DFT results

compound & space group & method & volume after relaxation with a machine-learning interatomic potential instead of DFT [Å³/atom] & formation energy from a machine-learning potential on its own relaxed structure without DFT relaxation [eV per atom] & MLIP energy above competing phases (MLIP-relaxed structure, no DFT relaxation) [meV per atom] \\
\hline
tetragonal Co1 Li2 O3 & I4₁22 & a learned potential, on a structure that the potential relaxed and DFT didn't & 10.54 & -1.527 & 217 \\